First-principles data

r2SCAN+rVV10 predicts that NaAg4F5 (space group I4/m) has a density of 6.83 g/cm³, an energy above competing phases of 8 meV/atom and a cohesive energy of 3.35 eV/atom.
r2SCAN gives Sc<sub>2</sub>Zr<sub>3</sub>C<sub>4</sub> (space group No. 12) a density of 5.21 g/cm³, an energy above competing phases of 16 meV/atom, a cohesive energy of 7.02 eV/atom and a states at Fermi level of 0.27 per eV per atom.
r2SCAN+rVV10 gives (H<sub>3</sub>O)MgZr<sub>2</sub>(HSO<sub>4</sub>)(SO<sub>4</sub>)<sub>5</sub>·3H<sub>2</sub>O (space group No. 1) a density of 2.73 g/cm³, an energy above competing phases of 36 meV/atom and a cohesive energy of 4.58 eV/atom.
r2SCAN+rVV10 gives Ga<sub>2</sub>SiTe (space group No. 164) a density of 4.69 g/cm³, an energy above competing phases of 134 meV/atom, a cohesive energy of 3.42 eV/atom and a states at Fermi level of 0.11 per eV per atom.
HSE06 gives Sc<sub>4</sub>InN<sub>3</sub> (space group No. 194) a density of 4.96 g/cm³ and an energy above competing phases of -4 meV/atom.
r2SCAN0 gives ordered Ba<sub>0.4375</sub>Sr<sub>0.5</sub>Ca<sub>0.0625</sub>O (space group No. 166) a density of 5.50 g/cm³ and an energy above competing phases of 40 meV/atom.
r2SCAN gives Ta<sub>3</sub>O<sub>8</sub> (space group No. 51) a density of 7.54 g/cm³, an energy above competing phases of 91 meV/atom, a cohesive energy of 7.10 eV/atom and a states at Fermi level of 0.24 per eV per atom.
r2SCAN+rVV10 predicts that Zn2SnO4 (space group Pbam) has a density of 6.50 g/cm³, an energy above competing phases of 30 meV/atom and a cohesive energy of 4.36 eV/atom. In the lab, Zn2SnO4 (spinel, Fd-3m) shows a density of 6.393 g/cm³ (X-ray density).
r2SCAN gives MoAs (space group P-6m2) a density of 8.79 g/cm³, an energy above competing phases of 38 meV/atom, a cohesive energy of 4.52 eV/atom and a states at Fermi level of 0.42 per eV per atom.
r2SCAN predicts that LiPd<sub>2</sub>Bi<sub>2</sub> (space group No. 71) has a density of 10.59 g/cm³, an energy above competing phases of 44 meV/atom, a cohesive energy of 3.22 eV/atom and a states at Fermi level of 0.31 per eV per atom.
r2SCAN predicts that Mg2ZnSeS2 (space group Cmc21) has a density of 3.13 g/cm³, an energy above competing phases of 36 meV/atom and a cohesive energy of 3.59 eV/atom.
r2SCAN gives Y<sub>11</sub>Ge<sub>10</sub> (space group No. 139) a density of 5.76 g/cm³, an energy above competing phases of 24 meV/atom, a cohesive energy of 4.97 eV/atom and a states at Fermi level of 0.38 per eV per atom.
B3LYP gives Lu<sub>7</sub>Bi<sub>8</sub>ZrO<sub>32</sub> (space group No. 23) a density of 9.36 g/cm³.
r2SCAN+U+rVV10 gives SrBiMnFeO<sub>6</sub> (space group No. 146) a density of 7.23 g/cm³ and an energy above competing phases of 0 meV/atom.
r2SCAN predicts that ScIn (space group I41/amd) has a density of 5.76 g/cm³, a cohesive energy of 3.65 eV/atom and a states at Fermi level of 0.944 per eV per atom.
r2SCAN+rVV10 predicts that Y<sub>6</sub>WO<sub>12</sub> (space group No. 148) has a density of 5.94 g/cm³, an energy above competing phases of -10 meV/atom and a cohesive energy of 7.29 eV/atom. As measured, Y6WO12 (Fm-3m) has a density of 6000 kg/m³.